DFT results

HSE06 run on Cd3Zn3SSe5 in P1 finished: calculated largest gap near E_F = 1.955 eV, calculated energy separation between the highest filled and lowest empty states = 1.955 eV
LDA run on cubic La6In2O in Fm-3m, neutral La on the In site (La_In), 36-site supercell finished: DOS within ~0.4 eV of E_F = 1.276 states/eV per atom
HSE06 run on tin sesquisulfide (Sn2S3), neutral vacancy on the Sn sublattice (V_Sn) (6-fold site) in a sheet, 30-site supercell (remark: doubtful) finished: E_vac − E_CBM = 4.2 eV
TM run on hexagonal NbIr3 in P63/mmc finished: DOS within ~0.2 eV of E_F = 0.373 states/eV per atom
HSE06 run on Sc2NbSi2 in P4/mbm, (100) surface, 13.7 Å film finished: calculated band-gap energy = 0.0 eV
HSE06 run on tetragonal La4YGa5 in P4/mmm, (101) slab, slab thickness = 10.8 Å finished: E_vac − E_F = 3.2 eV
r2SCAN+SOC run on PdSe in P42/mmc, (101) surface, 9.5 Å film finished: E_vac − E_CBM = 5.3 eV
SOGGA run on trigonal Co3PdNi2 in P3m1, (11-20) slab, slab thickness = 7.6 Å finished: total magnetic moment per atom = 1.2 Bohr magnetons per atom
PBEsol run on Sc3CoIn in P63/mmc, (10-10) surface, 17.7 Å film finished: surface energy per unit area = 1.0 J m⁻²
LDA run on hexagonal ScInAl in P-6m2, (11-20) slab, slab thickness = 7.0 Å (remark: doubtful) finished: DOS within ~0.2 eV of E_F = 0.760 states/eV per atom
r2SCAN run on monoclinic Sc2Ga2GeO8 in C2/m, neutral Ge on the Ga site (Ge_Ga), 26-site supercell finished: calculated largest gap near E_F = 3.047 eV, calculated energy separation between the highest filled and lowest empty states = 0.000 eV
vdW-DF2 run on tetragonal Pd9Al2Bi in P4/mmm, neutral vacancy on the Pd sublattice (V_Pd) (site 1 of 4), 48-atom supercell, referenced to the pure elements (remark: doubtful: it includes the strain energy of another functional's geometry) finished: ΔE_f = -0.5 eV
r2SCAN run on ZrTi6Sb6 in P6/mmm finished: mean atomic volume = 20 A^3/atom
PBEsol run on KScTi2O6 in C2/c finished: mean atomic volume = 16 A^3/atom
PBEsol run on CaLaPt4 in F-43m, neutral Ca-on-La antisite, 24-atom cell finished: DOS within ~0.4 eV of E_F = 0.603 states/eV per atom
PBEsol run on monoclinic AuGaS2 in Cc, Al replacing Ga (Al_Ga), site fraction 1/8 finished: calculated largest gap near E_F = 1.003 eV, calculated energy separation between the highest filled and lowest empty states = 1.003 eV